DFT results

Fe3Se (space group Cmcm, orthorhombic) by WC -> net magnetization 1.96 μ_B/atom
Cr3Si (trichromium silicide) (space group Fm-3m, cubic), +0.8% uniaxial strain along [001] by r2SCAN meta-GGA (remark: doubtful) -> net magnetization 0.50 μ_B/atom
PtTiCuAl (space group P4_2/mmc, tetragonal) by optPBE-vdW -> net magnetization 0.17 μ_B/atom
Fe2InB2 (space group Cmmm, orthorhombic), on the lattice of Fe2AlB2 by DFT-LDA -> net magnetization 0.27 μ_B/atom
TaMnPt2 (space group Fmmm, orthorhombic) by PBEsol+SOC -> net magnetization 0.71 μ_B/atom
MnCo2Ga3 (space group P4/mmm, tetragonal), -1.2% biaxial strain in the (110) plane by r²SCAN+rVV10 -> net magnetization 0.42 μ_B/atom
manganese aluminum boride MAB phase by DFT (PBEsol) -> net magnetization 0.14 μ_B/atom
Co2NiCdN (space group P4/mmm) by r²SCAN+SOC -> net magnetization 0.62 μ_B/atom
GdMoN3 (space group Cmcm, orthorhombic) by rev-vdW-DF2+U -> net magnetization 1.40 μ_B/atom
VPt2Se4Te2 (space group C2/m, monoclinic) by HSE06 hybrid DFT -> net magnetization 0.20 μ_B/atom
GdInAl3 (space group I4mm) by HSE06 hybrid DFT (remark: not the ground state) -> net magnetization 1.48 μ_B/atom
SrFe2Sb2 (space group P-3m1, trigonal), on the lattice of SrMn2Sb2 by HSE12s (remark: doubtful: it relaxed to a cell whose proportions differ from the given one's by over 8%) -> net magnetization 1.56 μ_B/atom
rutile vanadium dioxide (space group P4_2/mnm, tetragonal), on the lattice of CrO2 by DFT (PBEsol) -> net magnetization 0.33 μ_B/atom
Co3PdN (space group Pm-3m, cubic) by r2SCAN meta-GGA -> net magnetization 1.13 μ_B/atom
Ti3Cu4 (space group I4/mmm) by DFT-LDA -> net magnetization 0.02 μ_B/atom
CaRu2S2O4 (space group C2, monoclinic) by HSE12 (remark: doubtful) -> net magnetization 0.00 μ_B/atom